Crystal	Symmetry	System	Method	Remark	Result	expt.
Fe1 Ta2 Te6	C2/m	-	r2SCAN+rVV10	-	maximum atomic magnetic moment μ_max 2.71 Bohr magnetons; magnetization 0.00 T; absolute value of the spin polarization at EF 0.00 %; energy change from FM to the most stable non-FM ordering -43 meV per magnetic atom	-
Fe2 P4 Pd1 Ru1	P-1	-	r2SCAN+rVV10	the magnetic order is undecided	total magnetic moment per atom 0.00 μ_B/atom	-
Mn3 N4(0001) surface	P-3m1	-	r2SCAN+rVV10	-	surface energy 0.23 J m-2	-
Mo3O8	P21/c	-	r2SCAN+U	-	compression modulus 22 GPa	-
B1 N2 Ti1	P2_1	-	r2SCAN	-	formation enthalpy -1.59 eV/atom	-
Cu2 Ni1 S2	P-42_1m	-	r2SCAN	-	shear modulus μ 40 GPa; elastic modulus (E) 106 GPa	-
As2 Ca1 S6 Si1	P1	-	r2SCAN	-	formation enthalpy -0.78 eV/atom	-
cadmoindite (cadmium indium sulfide)	-	-	r2SCAN	-	shear modulus μ 24 GPa; elastic modulus (E) 66 GPa	-
Tm5ZrMnCo9Si2	P3m1	-	r2SCAN	-	density ρ 9.83 g/cm^3; energy relative to competing phases 60 meV atom⁻¹; DOS at EF 0.44 per eV per atom	-
YCo3Si	I-4m2	-	r2SCAN	-	total magnetic moment per atom 0.80 μ_B/atom	-
Al4 O8 Si1	P2_1/c	-	HSE06	-	mean atomic volume 8.3 Å³ per atom	-
copper manganite (CuMn2O4)	P-1	-	r2SCAN+U	-	density ρ 5.19 g/cm^3	CuMn2O4 (Fd-3m): density 5270 kg/m³
NH4CuF3	Fdd2	-	HSE06	-	average altermagnetic splitting ⟨ΔE⟩ from HSE06 0.050 eV	-
brannerite-type MgV2O6	C2/m	-	r2SCAN	-	formation enthalpy -2.66 eV/atom	formation enthalpy -2.5431 eV/atom (298 K)
B1 Y6	R-3	spin polarisation off	r2SCAN	-	formation enthalpy 0.05 eV/atom	-
MgB2O4	Fdd2	-	r2SCAN	-	computed minimum direct energy gap 7.48 eV	-
Pt1 Ti2 W3	P4/mmm	-	r2SCAN	-	compression modulus 242 GPa	-
Ga1 In2 Mn1 Ti4	Pmmm	-	r2SCAN	-	maximum atomic magnetic moment μ_max 3.63 Bohr magnetons; magnetization 0.00 T; absolute value of the spin polarization at EF 0.00 %; energy change from FM to the most stable non-FM ordering -21 meV per magnetic atom	-
Ga5 Si1	Pmma	-	r2SCAN	-	formation enthalpy 0.13 eV/atom	-
N8 Ta9	P-6m2	-	r2SCAN	-	total magnetic moment per atom 0.00 μ_B/atom	-
Co1 Fe1 Ge1 Ti1	F-43m	-	r2SCAN	-	shear modulus μ 108 GPa; elastic modulus (E) 270 GPa	-
Rb4K2Zr2Se2BrClF8	P4mm	-	r2SCAN	-	formation enthalpy -2.93 eV/atom	-
Al2 Au1 S5 Ti1	Pm	-	r2SCAN+rVV10	-	formation enthalpy -1.16 eV/atom	-
Bi1 O4 Si2	R32	-	r2SCAN+rVV10	-	mean atomic volume 18.5 Å³ per atom	-